{"formula": "zinc blende InAs", "case": "Nb atom occupying an In lattice site (NbIn)", "xc": "DD-RSH-CAM", "distance between Nb and its nearest neighbor As in the +2 charge state [angstrom]": 2.47, "Nb off-site displacement, q = +2 [angstrom]": 0.08, "distance between Nb and its nearest neighbor As in the +1 charge state [angstrom]": 2.53, "Nb off-site displacement, q = +1 [angstrom]": 0.08}